Computed values

compound & space group & system & method & remark & result \\
\hline
perovskite BaZrO$_3$ with 2 Gd substituting for Ba and 1 Ba vacancy per 8 formula units & - & lowest-energy supercell configuration found, free of stress, orthorhombic Pmm2, pseudocubic cell edges a ≤ b ≤ c & PBEsol on r2SCAN+rVV10 geometries & not checked against measurements & mean Born effective charge of Gd along a 3.75 e; mean Born effective charge of Gd along b 3.92 e; mean Born effective charge of Gd along c 3.88 e; mean Born effective charge of Ba along a 2.65 e; mean Born effective charge of Ba along b 2.73 e; mean Born effective charge of Ba along c 2.77 e \\
the reaction NH2* → NH* + H* on Al-terminated Ni2Al3(10-11) & - & - & harmonic transition-state theory on optB88-vdW//rev-vdW-DF2 & the same calculation in rev-vdW-DF2 missed its lab check on barriers & log10 of the forward rate constant in s⁻¹ (200 °C) -1.1; log10 of the forward rate constant in s⁻¹ (300 °C) 1.4; log10 of the forward rate constant in s⁻¹ (400 °C) 3.2; log10 of the backward rate constant in s⁻¹ (300 °C, per site at unit coverages) -1.2 \\
AlH$_3$F* → AlH$_3$* + F* step on Al-terminated D0₂₃-ZrAl$_3$(110) & - & - & rev-vdW-DF2 & this method puts whole depositions too far uphill & reaction energy (each species adsorbed separately) -0.21 eV \\
[Hf(C$_3$H$_6$NO$_3$)(OH)$_3$(H$_2$O)] in water & - & distorted octahedral, singlet, ligand bound by 1 alcohol O and 1 carboxyl O, protonated at amine N; ligand, in any protonation state: L-serinate & B3LYP-D4/C-PCM with no outer waters & - & highest harmonic wavenumber 3857 cm-1 \\
wurtzite GaN & P6$_3$mc & $\mathrm{F_{i}}$-$\mathrm{Sc_{Ga}}$, ground-state configuration in each charge state & HSE06 hybrid DFT & not checked against measurements & relaxation volume (charge -1, Fermi level at the valence band top) 13.5 Å³; relaxation volume (charge -1, Fermi level at the conduction band bottom) 7.4 Å³; slope of the formation energy with tensile biaxial strain in the (001) plane (charge -1, Fermi level at the valence band top) -256 meV/%; slope of the formation energy with tensile strain under uniaxial stress along [100] (charge -1, Fermi level at the valence band top, minimum over orientations) -90 meV/%; slope of the formation energy with tensile strain under uniaxial stress along [100] (charge -1, Fermi level at the valence band top, maximum over orientations) -82 meV/% \\
SiO$_2$/Si(111) interface & - & interstitial H (charge +1; 9.0 Å into the Si from the interface; nearest its centre are H at 0.0 Å, Si at 1.6 Å and Si at 1.6 Å) in a stack & PBEsol on HSE06 geometries & atoms' shifts narrowly missed their lab check; one small model of the interface & initial-state Si 2p binding-energy shift caused by the defect (mean over 2 atoms 1.6 Å from the defect's centre) 0.96 eV; initial-state Si 2p binding-energy shift caused by the defect (one atom 2.9 Å from the defect's centre) 0.35 eV; initial-state Si 2p binding-energy shift caused by the defect (mean over 2 atoms 3.0 Å from the defect's centre) 0.36 eV; initial-state Si 2p binding-energy shift caused by the defect (mean over 2 atoms 3.2 Å from the defect's centre) 0.38 eV; initial-state Si 2p binding-energy shift caused by the defect (one atom 3.3 Å from the defect's centre) 0.41 eV; initial-state Si 2p binding-energy shift caused by the defect (mean over 4 atoms 3.7 Å from the defect's centre) 0.31 eV \\
the aqueous cleavage of the Si-C bond of SiF3-CH2Si(OH)3 (a cluster model of SiC or SiCO) by OH⁻ & - & 3 further explicit waters, etchant at 1 mol/L, associative path & LC-ωPBE-D3(BJ)/SMD//B3LYP-D4 & this method missed its lab check & Gibbs energy barrier at 25 °C (largest rise from the reactants or any minimum reached first, even off the path) 139.2 kJ/mol; log10 of the Eyring rate per bond in s⁻¹ (25 °C, 1 mol/L of etchant) -11.6 \\
diamond cubic Si & Fd-3m & $\mathrm{Se_{Si}}$-$\mathrm{B_{Si}}$, ground-state configuration in each charge state & HSE06 hybrid DFT & - & relaxation volume (charge 0) -12.0 Å³; slope of the formation energy with tensile biaxial strain in the (001) plane (charge 0) 92 meV/%; slope of the formation energy with tensile strain under uniaxial stress along [110] (charge 0, minimum over orientations) 35 meV/%; slope of the formation energy with tensile strain under uniaxial stress along [110] (charge 0, maximum over orientations) 51 meV/% \\
rutile GeO$_2$ & - & $\mathrm{Rh_{Ge}}$ center, charge +1, spin 1, about D2h symmetry, nucleus: Ge with 6 O at 1.87 to 1.95 Å, 3.47 Å from the atom with the most spin, mean of 4 alike & r2SCAN on HSE06 geometries & - & quadrupole coupling eQVzz/h of ⁷³Ge 17.9 MHz; net spin on the atom (in its Voronoi cell) -0.002 electrons \\
two-layer MoSSe stack with atomic planes Se, Mo, S, S, Mo, Se from bottom to top, under interlayer sliding from AbA BcB into AbA CaC stacking & - & compressed along the stacking direction at 2 GPa, stacking written bottom first, anions in caps & optB86b-vdW & the same calculation in r2SCAN+rVV10 missed its lab check; sensitive to the choice of valence shells & width of a shear domain wall (Frenkel-Kontorova model) 2.87 nm \\
reaction Ni(Me-amd)2(g) + 7/2 CH3OH(g) → Ni(s) + 7/2 CO(g) + 2 N2(g) + 8 CH4(g) & - & Me-amd: N,N'-dimethylacetamidinate & RPBE//rev-vdW-DF2 & this method missed its lab check, putting depositions too far uphill & electronic reaction energy -3.87 eV; reaction free energy with each gas at 1 bar (200 °C) -10.55 eV; reaction free energy with each gas at 1 bar (300 °C) -11.76 eV; reaction free energy with each gas at 1 bar (400 °C) -12.95 eV \\
aqueous cleavage of the Si-O bond of Si(OH)2-O in the ring Si(OH)2O(SiH2O)3 (a cluster model of SiO2) by HO2⁻ (keeping its O-O bond) & - & extra explicit waters: 3, etchant: 1 M, mechanism: associative & r2SCAN-D4/SMD//B3LYP-D4 & this method missed its lab check & Gibbs energy barrier at 25 °C (largest rise from the reactants or any minimum reached first) 58.9 kJ/mol; log10 of the Eyring rate per bond in s⁻¹ (25 °C, 1 mol/L of etchant) 2.5 \\